DFT results

- SrPbFeBiO6 (space group F-43m): OFR2 (remark: not the ground state) electronic density of states near the Fermi level (within about 0.2 eV) 0.215 states/eV per atom, spin polarization ratio near the Fermi energy -85.25 %, maximum local spin moment 2.467 μ_B
- Y2Cu2Sn (space group Cmmm): GAM electronic density of states near the Fermi level (within about 0.2 eV) 0.773 states/eV per atom, direction-averaged Drude plasma frequency 4.209 eV, ⟨ρλ⟩ (orientational average) 12.43 10⁻¹⁶ Ω m²
- V2RhSi2 (space group P4/mbm), lattice fixed to that of Ti2RhSi2: HISS electronic density of states near the Fermi level (within about 0.2 eV) 0.221 states/eV per atom, spin polarization ratio near the Fermi energy -31.91 %, maximum local spin moment 1.648 μ_B
- 1T-TiSe2 (space group P-3m1), +2.4% uniaxial strain along [11-20]: r2SCAN+D3(BJ) electronic density of states near the Fermi level (within about 0.2 eV) 0.222 states/eV per atom, average vF 3.021 10⁵ m/s, strain energy 4.234 meV atom⁻¹, applied uniaxial stress (σ > 0 for tension) 2.513 GPa
- Ta4AlGe (space group I422): r2SCAN+SOC electronic density of states near the Fermi level (within about 0.2 eV) 0.566 states/eV per atom
- Cu2Ni3Sn2 (space group R-3m), lattice fixed to that of Au2Ni3Sn2: HISS+SOC electronic density of states near the Fermi level (within about 0.2 eV) 0.346 states/eV per atom
- W3Ta2C5 (space group P-6m2): r2SCAN+SOC electronic density of states near the Fermi level (within about 0.2 eV) 0.397 states/eV per atom
- La4Sc4SeS (space group C2/m): DFT (PBEsol) electronic density of states near the Fermi level (within about 0.2 eV) 1.761 states/eV per atom, isotropic shear modulus μ (Hill approximation) 11.34 GPa, E_Hill 31.58 GPa, Voigt-Reuss-Hill Poisson ratio ν_VRH 0.392, polycrystalline longitudinal elastic wave velocity vl 3.458 km/s, S-wave velocity of the polycrystalline material 1.458 km/s
- diiron silicide (space group P-3m1): AM05 electronic density of states near the Fermi level (within about 0.2 eV) 0.631 states/eV per atom, spin polarization ratio near the Fermi energy 42.18 %, maximum local spin moment 2.553 μ_B
- HfNbN2 (space group P63/mmc): LDA+SOC (remark: doubtful) electronic density of states near the Fermi level (within about 0.2 eV) 0.474 states/eV per atom
- ZrPt8 (space group I4/mmm): r2SCAN-L electronic density of states near the Fermi level (within about 0.2 eV) 0.961 states/eV per atom
- TaCo2Ga (space group Fm-3m), -3.6% biaxial strain in (001), no Poisson relaxation: HSE06 hybrid DFT electronic density of states near the Fermi level (within about 0.2 eV) 0.127 states/eV per atom, spin polarization ratio near the Fermi energy 98.63 %, maximum local spin moment 1.278 μ_B, strain energy 52.29 meV atom⁻¹, average of the two in-plane principal stresses (tension taken as positive) -19.54 GPa
- Ti2PdNi3Al2 (space group P-4m2): SCAN+rVV10 electronic density of states near the Fermi level (within about 0.2 eV) 0.759 states/eV per atom
- CaCuPN (space group P4/nmm): vdW-DF-cx electronic density of states near the Fermi level (within about 0.2 eV) 0.188 states/eV per atom
- PtAl4 (space group I4/mmm): WC electronic density of states near the Fermi level (within about 0.2 eV) 0.344 states/eV per atom
- PdZn3N (space group Pm-3m), lattice fixed to that of PdCu3N: r2SCAN meta-GGA electronic density of states near the Fermi level (within about 0.2 eV) 0.311 states/eV per atom, direction-averaged Drude plasma frequency 5.650 eV, ⟨ρλ⟩ (orientational average) 10.38 10⁻¹⁶ Ω m²
- Ti4Mo3Pt (space group Pmmm): AM05 electronic density of states near the Fermi level (within about 0.2 eV) 1.024 states/eV per atom
- Hf2WS3Te3 (space group P3m1): r2SCAN+rVV10 electronic density of states near the Fermi level (within about 0.2 eV) 0.251 states/eV per atom, isotropic shear modulus μ (Hill approximation) 23.34 GPa, E_Hill 56.85 GPa, elastic stiffness coefficient c11 103.2 GPa, elastic stiffness coefficient c12 20.85 GPa, elastic stiffness coefficient c13 11.43 GPa
- Mn2FeAl3 (space group P4/mmm), [001], [110] shear strain component = +4.5%: optB86b-vdW electronic density of states near the Fermi level (within about 0.2 eV) 0.727 states/eV per atom, spin polarization ratio near the Fermi energy -44.20 %, maximum local spin moment 2.002 μ_B
- W2NbIr (space group P42/mmc): optB88-vdW electronic density of states near the Fermi level (within about 0.2 eV) 1.149 states/eV per atom
- Nb2CrCu (space group Fm-3m): PBEsol+SOC electronic density of states near the Fermi level (within about 0.2 eV) 0.875 states/eV per atom
- ZnCu7 (space group Fm-3m): vdW-DF-cx electronic density of states near the Fermi level (within about 0.2 eV) 0.300 states/eV per atom
- MgTi5 (space group P-6m2), P = 5 GPa: r2SCAN+D3(BJ)-ATM electronic density of states near the Fermi level (within about 0.2 eV) 0.831 states/eV per atom
- ScRh2Ag (space group P4/mmm): HSE06 hybrid DFT electronic density of states near the Fermi level (within about 0.2 eV) 0.805 states/eV per atom, average vF 3.881 10⁵ m/s, isotropic shear modulus μ (Hill approximation) 64.22 GPa, E_Hill 169.9 GPa, elastic stiffness coefficient c11 216.4 GPa, elastic stiffness coefficient c12 119.3 GPa
- CuAgMnSnSe4 (space group I-4): r2SCAN meta-GGA electronic density of states near the Fermi level (within about 0.2 eV) 0.039 states/eV per atom, spin polarization ratio near the Fermi energy 72.23 %, maximum local spin moment 4.423 μ_B
- MgZrTa (space group Cmme): DFT (PBEsol) electronic density of states near the Fermi level (within about 0.2 eV) 0.996 states/eV per atom, isotropic shear modulus μ (Hill approximation) 33.69 GPa, E_Hill 89.49 GPa, direction-averaged Drude plasma frequency 4.124 eV, ⟨ρλ⟩ (orientational average) 12.19 10⁻¹⁶ Ω m², Voigt-Reuss-Hill Poisson ratio ν_VRH 0.328
- Zr2Se (space group P63/mmc), +1.5% biaxial strain in the (11-20) plane, other dimensions held: HSE06 hybrid DFT electronic density of states near the Fermi level (within about 0.2 eV) 0.432 states/eV per atom, strain energy 8.397 meV atom⁻¹, average of the two in-plane principal stresses (tension taken as positive) 4.081 GPa
- SnTi2S2Se4 (space group C2): r2SCAN+D3(BJ) electronic density of states near the Fermi level (within about 0.2 eV) 0.138 states/eV per atom
- Cu3S2 (space group R32): HSE03 (remark: doubtful: the average over energy may be far from the value at the Fermi level itself, and can even change the other way) electronic density of states near the Fermi level (within about 0.2 eV) 0.857 states/eV per atom
- tetragonal monostrontium ruthenate (space group I4/mcm), ε_biax = -1% in the (110) plane: WC electronic density of states near the Fermi level (within about 0.2 eV) 0.553 states/eV per atom, spin polarization ratio near the Fermi energy -13.71 %, maximum local spin moment 0.968 μ_B [measured: unstrained SrRuO3 (perovskite, Pnma): ordered moment 1.4 μB (for Ru, neutron diffraction)]
- W2PtNi (space group Pmm2): r2SCAN+rVV10 electronic density of states near the Fermi level (within about 0.2 eV) 0.628 states/eV per atom, average vF 3.978 10⁵ m/s
- Sc2NiSb (space group Amm2): AM05 electronic density of states near the Fermi level (within about 0.2 eV) 0.681 states/eV per atom, average vF 2.711 10⁵ m/s